Simulation summary

SmScP₂ (space group #166) | DFT (PBEsol) | formation energy -1.40 eV/atom
La₅Ga₃ (space group #193) | r2SCAN meta-GGA | formation energy -0.51 eV/atom
NaInAs (space group C2/m) | DFT (PBEsol) | formation energy -0.32 eV/atom
Rh₂CoAl₃ (space group #123) | r2SCAN meta-GGA (remark: doubtful: it includes the strain energy of another functional's geometry) | formation energy -0.94 eV/atom